Simulation summary

Calculations on H interstitial at the coincidence-site interface between NiSi2(111) (Si-terminated) and TiN(111) (N-terminated) (Γ = 1/0.88 atoms/nm², 7:12 interface supercell, twisted by 10.9°, TiN lattice strained -2.8% and -2.8%) with r2SCAN (remark: not checked against measurements; an idealized interface, with no sites tried inside the TiN; the conductor would break within itself first; the fracture surfaces are metastable) yield a free-surface segregation energy from an interstitial site in bulk NiSi2 (negative if bound), solute on the TiN fracture surface of -3.21 eV.
Calculations on interstitial F at the coincidence interface of Si-terminated NiSi2(111) with Si-terminated 3C-SiC(111) (one solute atom per 1.13 nm², matched at 9:13 surface cells, rotated by 13.9°, SiC strained by 2.9% and 2.9%) with r2SCAN (remark: not checked against measurements; an idealized interface, with no sites tried inside the SiC; the conductor would break within itself first) yield a free-surface segregation energy from an interstitial site in bulk NiSi2 (negative if bound), solute on the NiSi2 fracture surface of -4.19 eV.